We ran r2SCAN on cubic niobium nitride in Fm-3m (under a constant hydrostatic pressure of 4 GPa, in tension along [111], other stresses relaxed, stress and strain counted from the hydrostatic state) (remark: in r2SCAN the structure is unstable, or nearly so, even before it's strained) and found that its interatomic distance of the most elongated Nb-N neighbor pair at 57.5% strain in tension is 2.572 angstrom and its interatomic distance of the most elongated Nb-N neighbor pair at 60% strain in tension is 2.595 angstrom.